monoclinic HfO$_{2}$ (P2$_{1}$/c, No. 14), Zr$_\text{Hf}$-Si$_\text{Hf}$ complex, charge +1, spin 1/2, about C1 symmetry, nucleus: O with 1 Si at 1.78 Å, 1 Hf at 2.39 Å and 1 Zr at 2.52 Å, 2.18 Å from the atom with the most spin
functional: DD-PBE0 on HSE06 geometries
isotropic ¹⁷O hyperfine constant A$_{iso}$: -58.1 MHz
anisotropic ¹⁷O hyperfine coupling constant b (A∥ = a + 2b): -72.9 MHz
quadrupolar coupling constant χ of oxygen-17: 7.35 MHz
net spin within the atom's Voronoi cell: 0.450 electrons

monoclinic Ga$_{2}$O$_{3}$, Ge$_\text{Ga}$-Be$_\text{Ga}$ complex, charge +1, spin 1/2, on the Ga site with 4 O at a mean 1.84 Å and the Ga site with 4 O at a mean 1.84 Å, about C1 symmetry, nucleus: Ga with 6 O at 1.91 to 2.09 Å, 2.09 Å from the atom with the most spin
functional: HSE06
remark: the isotropic part lacks core polarization
A$_{iso}$(⁶⁹Ga): -51.6 MHz
dipolar hyperfine coupling T(⁶⁹Ga) (A∥ = A$_{iso}$ + 2T): -0.91 MHz

reaction Hf(N(CH3)2)4(NH2)* + H* → Hf(N(CH3)2)3(NH2)* + HN(CH3)2* on Hf/N-terminated HfN(100)
functional: RPBE//rev-vdW-DF2
remark: a much lower path may exist
transition-state energy relative to the separately adsorbed reactants: 1.99 eV

SiCl(CH$_{3}$)$_{3}$ + SiF$_{2}$ → CH$_{3}$Si(CH$_{3}$)$_{2}$SiClF$_{2}$ (insertion, gas phase)
functional: transition-state theory with Eckart tunneling on r²SCAN-D4//ωB97X-D3(BJ)
remark: the same calculation in ωB97M-V missed its lab check on rates; may be far slower at low pressure
log10 rate constant (cm3 molecule-1 s-1, 100 °C, high-P limit): -21.5
log10 rate constant (cm3 molecule-1 s-1, 200 °C, high-P limit): -20.1
log10 rate constant (cm3 molecule-1 s-1, 300 °C, high-P limit): -19.1
log10 rate constant (cm3 molecule-1 s-1, 400 °C, high-P limit): -18.5

baddeleyite (ZrO$_{2}$), H$_\text{i}$-Sc$_\text{Zr}$ complex, charge 0, atom: Sc with 7 O at 2.10 to 2.21 Å and 1 H at 2.24 Å, part of the defect
functional: PBEsol ΔSCF on r²SCAN geometries
remark: such values missed their lab check, which had only other elements
Sc 2p XPS chemical shift vs. Sc on the Zr site (q = -1): 0.26 eV

reaction Me-amd* → CH3CNCH3* + CH3N* on Al/Cu-terminated θ-CuAl2(101), Me-amd: N,N'-dimethylacetamidinate
functional: rev-vdW-DF2
C-N separation at the saddle point for the dissociating bond: 2.16 Å
rigid-slab imaginary frequency at the first-order saddle point, given as a positive number: 232 1/cm
net atomic Bader charges summed over the adsorbate in the transition state: -2.23 e
ZPE correction to the forward barrier: -0.13 eV

4H-SiC, Mg$_\text{Si}$-C$_\text{Si}$ complex, 4H polytype, charge +1, spin 3/2, on the hexagonal site of Si and the quasi-cubic site of Si, about Cs symmetry, nucleus: C with 3 Si at 1.86 Å and 1 Mg at 2.24 Å, 5.23 Å from the atom with the most spin
functional: r²SCAN on HSE06 geometries
net spin within the atom's Voronoi cell: 0.373 electrons

GeSe$_{2}$ (amorphous), reaction Ge-Se + HCl → Ge-Cl + H-Se of one molecule with one Ge-Se bond, for one 2.4 Å Ge–Se bond selected for low product energy, attacked Ge coordinated by 4 Se, leaving Se by 2 Ge, Ge–Se–Ge angle 79°
functional: transition-state theory on r²SCAN+rVV10
remark: not checked against measurements; a learned potential made the glass; may be several orders of magnitude too high; the highest of 3 saddles; no tunnelling or back reaction
log10 of the rate constant in s⁻¹ from the pre-reaction complex at 25 °C: -2.0
decadic logarithm of the rate in s⁻¹, normalised per bond, with the dissolved molecules in equilibrium with 1 bar of gas at 25 °C: -2.1

regular Si atom (as a self-trapping site) near the interface of HfO2/SiO2 on Si(001) (model 2), 1.6 Å into amorphous SiO$_{2}$ from interface 3 (second SiO$_{2}$/HfO$_{2}$ interface), site bonded to 4 O
functional: HISS
remark: one site in one model; shallow levels aren't counted
stable defect charge state q from VBM to CBM of Si: 0.00 e

2-QL In$_{2}$S$_{3}$ film (α-In$_{2}$Se$_{3}$ prototype) with AcBbA–BcCaB stacking and a tetrahedral–tetrahedral interface, vertical pressure P$_{z}$ = 2 GPa, site labels in bottom-up order, uppercase anions
functional: LDA
remark: not checked against measurements; a layer's own planes slip at some shifts, so it may keep its form only by symmetry
distance from the top atomic plane of the lower layer to the bottom atomic plane of the upper layer: 2.581 Å
potential step (top vacuum minus bottom vacuum): 12.0 mV
wavenumber of the rigid-layer shear mode: 22.3 1/cm
LB mode frequency (rigid-layer approximation): 38.0 1/cm
⟨φ⟩_top − ⟨φ⟩_bottom (layer averages of the electrostatic potential at the atoms): 11.4 mV

amorphous mixed oxide of indium, gallium and zinc in the atomic proportions 3:2:1, In atom (bonded to 5 O; 3.42 Å from the defect) at interstitial H (charge +1; as a hydroxyl; nearest metals Ga at 2.4 Å, Zn at 2.7 Å, In at 2.7 Å, Ga at 2.8 Å and In at 3.2 Å)
functional: HSE06 on r²SCAN geometries
remark: such values missed their lab check, which had only other elements; a learned potential made the glass
C_Q(¹¹⁵In): -315 MHz

amorphous mixed oxide of indium, gallium and zinc in the atomic proportions 2:1:3, Zn atom (bonded to 4 O at 1.95 to 2.13 Å), pristine structure from quench run 5
functional: LAK on r²SCAN geometries
remark: such values missed their lab check; a learned potential made the glass
⁶⁷Zn quadrupolar coupling constant C_Q: 22.3 MHz

the reaction Ta(CH3OH)(CH3O)3N* → Ta(CH3O)3N* + CH3OH* on N-terminated ε-TaN(10-11)
functional: r²SCAN+rVV10//rev-vdW-DF2
remark: this method puts whole depositions too far uphill
ΔE of reaction with adsorbates at infinite separation: -0.72 eV

gaseous Pd(OH)(Me-amd), name: (N,N'-dimethylacetamidinato)(hydroxo)palladium
functional: ωB97M-V without VV10//ωB97X-D3(BJ)
electric dipole moment: 4.93 D

amorphous In-Ga-Zn oxide (In:Ga:Zn = 1:4:1), O atom (bonded to 1 In and 2 Ga; 3.01 Å from the defect) at an O vacancy holding two H (charge +2; as one H on metal and a hydroxyl; the missing O was bonded to 1 In, 1 Ga and 1 Zn; nearest metals Ga at 2.0 Å, In at 2.2 Å, Zn at 2.2 Å, Ga at 3.2 Å and Ga at 3.8 Å)
functional: LAK on r²SCAN geometries
remark: such values missed their lab check; a learned potential made the glass
¹⁷O quadrupolar coupling constant C_Q: 4.78 MHz

wurtzite GaN with 4.17% Ca and 4.17% Sn on the cation sublattice, stress-free, single Ga$_{44}$Ca$_{2}$Sn$_{2}$N$_{48}$ special quasirandom structure, lowest-barrier path found without constraints for polarization reversal in 48 formula units
functional: r²SCAN+rVV10
V$_{TS}$ per cation: 23.90 Å3
c/a ratio at the transition state: 1.639
computed band gap (at the transition state): 1.78 eV